Formula, Space group, Method, Mean bond length between the Al site and its 6 nearest neighbours [Å]
AlHf2O7Sc, No. 5, PBEsol, 2.184
ScAlGaN3, C2/c, PBE, 2.105
ScAlN2, C2, PBE, 2.120
AlLuO3, P21/m, PBEsol, 1.977
YAlSi2O7, C2, PBEsol, 1.938
BiAlTa2Se8, P2, PBE+D3(BJ), 2.605
AlN6Sc2Y3, No. 8, PBEsol, 2.218
AlInN4Sc2, No. 10, PBEsol, 2.159
InAlO3, C2/m, r2SCAN, 1.957
Al4S3Se3, P2/m, PBE+D3(BJ), 2.524